| formula | space group | case | theory | calculated band-gap energy [eV] | experiment |
|---|---|---|---|---|---|
| rhombohedral Ti₃TaC₂N₂ | R3̄m, #166 | - | rev-vdW-DF2 | 0.00 | - |
| trigonal La₂Au₆Al | P3̄m1, #164 | (112̄0) face, 12.5 Å film | WC | 0.00 | - |
| monoclinic HfSi₂ | P2₁/m, #11 | - | LDA | 0.00 | HfSi2 (Cmcm): band gap 0 eV (metallic, no gap) |
| Cu5Al4 | I4/mmm | (110) surface, 22.2 Å film | HSE06 | 0.00 | - |
| tetragonal TiPtAu | I4mm, #107 | (110) face, 11.8 Å film | HISS+SOC | 0.00 | - |
| tetragonal Fe₄IrAl₅ | P4/mmm, #123 | (110) face, 6.1 Å film | HSE06 | 0.00 | - |
| monoclinic AuAsTe | C2/m, #12 | (100) face, 17.7 Å film | HSE06 | 0.00 | - |
| orthorhombic LuPtAl | Pnma, #62 | (001) face, 11.5 Å film | HSEsol+SOC | 0.00 | - |
| rhombohedral K₄HgP₂ | R3̄m, #166 | (112̄0) face, 11.2 Å film | PBE0@PBE | 1.85 | - |
| stannite Cu2HgGeS4 | I-42m | (100) surface, 5.5 Å film | HSE06 | 1.72 | bulk Cu2HgGeS4 (high-temperature orthorhombic, Pmn21): band gap 1.6 eV |
| monoclinic La₂Se₃ | P2₁/m, #11 | (100) face, 8.2 Å film | HISS | 2.38 | bulk La2Se3 (I-43d): band gap 2.3 eV |
| monoclinic Ga₆PAs₅ | C2, #5 | - | r2SCAN | 1.17 | - |
| CsHgBrICl | P21/m | - | HSE12 | 3.49 | - |
| trigonal ordered Sr₀.₅Ca₀.₅AuGa | P3̄m1, #164 | (112̄0) face, 4.6 Å film | r2SCAN | 0.00 | - |
| rhombohedral Ag₂Cu₇ | R3̄, #148 | - | HSE06 | 0.00 | - |
| monoclinic ZnMoO₄ | P2/c, #13 | (110) face, 10.8 Å film | PBEsol | 2.30 | bulk ZnMoO4 (wolframite, P2/c): band gap 3.22 eV |